First-principles data

Formula	Symmetry	experiment	Method	E<sub>coh</sub> (DMC) [eV atom⁻¹]
Y<sub>4</sub>Zr<sub>4</sub>O<sub>5</sub>N<sub>4</sub>I<sub>6</sub>	Immm	-	diffusion Monte Carlo on cohesion (with LDA's fixed nodes)	6.12
kyanite (Al2SiO5)	P-1	-	diffusion Monte Carlo on cohesion (with LDA's fixed nodes)	6.45
Sb<sub>2</sub>O<sub>3</sub>F<sub>4</sub>	C2/c	-	diffusion Monte Carlo on cohesion (with LDA's fixed nodes)	3.93
B<sub>6</sub>P	R-3m	-	diffusion Monte Carlo on cohesion (with LDA's fixed nodes)	6.00
Cs<sub>4</sub>(CN)Cl<sub>3</sub>	Aem2	-	diffusion Monte Carlo on cohesion (with LDA's fixed nodes)	3.83
SbO<sub>2</sub>F	P2<sub>1</sub>/c	-	diffusion Monte Carlo on cohesion (with LDA's fixed nodes)	4.11
CsSrI<sub>3</sub>	Pnma	-	diffusion Monte Carlo on cohesion (with LDA's fixed nodes)	3.32
Y<sub>4</sub>C<sub>2</sub>SBrCl	P6<sub>3</sub>mc	-	diffusion Monte Carlo on cohesion (with LDA's fixed nodes)	5.96
BaCN2	I4/mcm	-	diffusion Monte Carlo on cohesion (with LDA's fixed nodes)	5.69
B<sub>4</sub>C	Cc	B4C (rhombohedral, R-3m): cohesive energy 6.36 eV per atom (atomization energy from thermochemical data at 298 K)	diffusion Monte Carlo on cohesion (with LDA's fixed nodes)	6.48
C<sub>2</sub>SO<sub>4</sub>F<sub>4</sub>	P2<sub>1</sub>/c	-	diffusion Monte Carlo on cohesion (with LDA's fixed nodes)	4.35
PNF<sub>2</sub>	Cmc2<sub>1</sub>	-	diffusion Monte Carlo on cohesion (with LDA's fixed nodes)	4.39
SiP2O7	R-3	-	diffusion Monte Carlo on cohesion (with LDA's fixed nodes)	5.63
Al<sub>7</sub>Te<sub>10</sub>	R32	-	diffusion Monte Carlo on cohesion (with LDA's fixed nodes)	3.46
LiBeP	P4/nmm	-	diffusion Monte Carlo on cohesion (with LDA's fixed nodes)	3.40
PBr5	F-43m	-	diffusion Monte Carlo on cohesion (with LDA's fixed nodes)	1.94